ThCu2P2 [P-3m1, no. 164], (11-20) surface, d_slab = 5.9 Å by DFT-r2SCAN -> surface energy 1.2 J/m²